According to TASK on r2SCAN geometries, bulk ZnTe (F-43m) in which 3.12% of the tellurium sites are occupied by nitrogen (impurity density 5.6×10²⁰ cm⁻³) (without spin-orbit coupling, r2SCAN+rVV10 cell size and shape kept as before doping, periodically spaced neutral dopants) (remark: not checked against measurements) has a Fermi level depth below the valence band maximum (undoped host, rigid-band approximation, same hole concentration) of 0.164 eV and a rigid-band density of states at the Fermi level of the undoped host at the same hole concentration of 5.1e+21 per eV per cm³.
According to HSE06+D3(BJ), a V_S–H complex near the a-HfO2/1L-WS2 interface (distance to interface 1 = 1.5 Å, in 1L-WS2) (remark: one site in one model; the passivant doesn't stay bonded at the defect; its depth differs with its charge; this method missed its lab check) has a (+1/0) charge transition level above the VBM of monolayer WS2 of 1.37 eV and a (0/-1) charge transition level above the VBM of monolayer WS2 of 1.91 eV.
According to r2SCAN on HSE06 geometries, B on Si's site next to interstitial K in alpha-quartz SiO2 (P3221) (charge +1, spin 1/2, about C1 symmetry, nucleus: O with 1 Si at 1.65 Å and 1 K at 2.44 Å, with the most spin) has a ¹⁷O CQ of -14.9 MHz and an integrated spin magnetization in the atom's Voronoi volume of 0.868 electrons.
At the HSE06 ΔSCF on r2SCAN+rVV10 geometries level, a C atom (bonded to 2 H, C and Ga, and to Al of the surface) of intact adsorbed GaEt3 on bare AlN(10-10) (coverage 1.08 per nm²) (remark: its lab check passed, but had no case like this; at best metastable, as a reacted form is lower) shows a C 1s binding energy (referenced to the vacuum level of the adsorbate-free surface, calibrated to one measured line) of 289.05 eV.
At the DD-r2SCAN level, a N atom occupying an O lattice site complexed with a missing Ga atom in beta-gallium oxide (Ga site with 4 O neighbours at a mean 1.84 Å and O site with 3 Ga neighbours at a mean 1.87 Å, magnetic moment 2 μ_B at q = 0 and 1 μ_B at q = -1) (remark: one charge is never the lowest (negative U); such barriers missed their lab check, and real ones can be far lower) shows a ΔEb for electron capture, q = 0 (classical, from potential energy curves along the configuration coordinate) of 0.00 eV and a Marcus barrier for electron capture in charge state 0 of 0.00 eV.
According to LAK on r2SCAN+rVV10 geometries, 2H-MoTe2 (space group P63/mmc) with Nb replacing 4.17% of the Mo atoms (5.4×10²⁰ cm⁻³) (bulk layered compound, periodic impurities in the neutral charge state, lattice vectors from r2SCAN+rVV10 before doping, SOC off) (remark: not checked against measurements; the sampled k-points may miss some valleys) has a Fermi level position below the valence band maximum of 0.106 eV and an energy difference between the conduction band edge and the Fermi level (Ec − EF) of 1.023 eV.
According to r²SCAN, an O atom (bonded to 1 In, 1 Ga and 1 Zn; 2.82 Å from the defect) at interstitial H (charge +1; as a hydroxyl; nearest metals In at 2.6 Å, Zn at 2.7 Å, In at 2.8 Å, Zn at 2.9 Å and In at 3.0 Å) in a-InGaZnO (In:Ga:Zn = 1:2:1) (remark: such values missed their lab check; a learned potential made the glass) has a ¹⁷O quadrupolar coupling constant C_Q of 4.60 MHz and an electric-field-gradient (EFG) asymmetry η of 0.66.
At the RPBE on rescaled r2SCAN geometries level, a free-standing (10-10) slab, 1.8 nm thick, of Al3Ni2 (No. 164) (thickness 16 atomic layers, two Al-terminated surfaces, T = 300 K, I ∥ [0001]) (remark: not checked against measurements) shows a Sharvin conductance per unit width of 8.21 G₀/nm, a conductance per unit cross-section in the ballistic limit of 0.347 ×10¹⁵ S/m², a ratio of ballistic conductance per cross-sectional area to that of the bulk of 0.773 and a σ/σ_bulk (same constant τ) of 0.639.
According to HSE06, Mg,Nb-codoped polar orthorhombic ZrO2 (Pca2₁) with 6.25% Mg and 12.5% Nb on the cation sites (fully relaxed, single Zr26Nb4Mg2O64 SQS) (remark: not checked against measurements) has an average high-frequency dielectric constant ε∞ of 4.74.
At the r2SCAN+rVV10 level, a C atom (in C6H18N3Sn; bonded to 3 H and N; one of 6 alike) of the adsorbed product of the step O-H* + Sn(NMe2)4 → O-Sn(NMe2)3* + HNMe2 on hydroxylated wurtzite ZnO(10-10) with 3.0 on-top OH, 3.0 μ-OH and 3.0 H2O per square nanometre (coverage = 0.75/nm2) (remark: the product may have lower forms) shows a shortest C-H bond distance of 1.09 Å, a d_max(C–H) of 1.10 Å, a bond distance R(C–N) of 1.45 Å and a z coordinate relative to the highest non-hydrogen atom of the slab without adsorbate of 3.6 Å.
At the r2SCAN+rVV10//rev-vdW-DF2 level, HI(a) → H(a) + I(a) on the (321) face of molybdenum precovered with iodine at 6.3 atoms/nm² (slab area 1.11 × 10⁻¹⁴ cm² per cell) (remark: the same calculation in rev-vdW-DF2 missed its lab check on clean surfaces' barriers; the clean surface's value is doubtful) shows a ΔΔE_TS (covered − clean, each vs. gas phase) of 0.46 eV.
According to r²SCAN, an O atom (bonded to 1 Ga and 2 Zn; 2.80 Å from the defect) at an O vacancy with one H 2.1 Å away (charge -1; as H on metal; the missing O was bonded to 1 Ga and 2 Zn; the metals nearest to the vacant site are Zn at 1.4 Å, Ga at 1.6 Å, Zn at 2.8 Å, Zn at 3.4 Å and Zn at 3.6 Å) in InGaZnO4 with an amorphous structure (remark: such values missed their lab check; a learned potential made the glass; metals trap two of the electrons, and in HSE06 such forms are almost never as stable as charge +1) has a ¹⁷O quadrupolar coupling constant C_Q of -3.91 MHz and an electric-field-gradient (EFG) asymmetry η of 0.61.